DFT results

According to PBEsol, the Ga_Sn defect (site 1 of 3) in Ba2AgIn3Sn4 in C222, #21 (1 in 12) has an electronic density of states near the Fermi level (within about 0.4 eV) of 0.359 states/eV per atom.

At the PBEsol level, a neutral Si-on-Co antisite (next to 2 Hf and 6 Si) in Hf3Co2Ni2Si5 in Pmm2 (24-atom cell) shows an electronic density of states near the Fermi level (within about 0.4 eV) of 0.242 states/eV per atom.

According to HSE12s, Li2Ni13Au5 in C2/m (middle pair) (remark: doubtful: the run may have ended in a false, metastable or unconverged electronic or spin state) has an electronic density of states near the Fermi level (within about 0.4 eV) of 0.226 states/eV per atom, a degree of spin polarisation around EF of -8.04 %, a net spin magnetization integrated over the cell of 12.85 μB and a maximum local spin moment of 1.026 μB.

According to OFR2, Ag2Cu7 in P-31m, #162 has an electronic density of states near the Fermi level (within about 0.4 eV) of 0.302 states/eV per atom.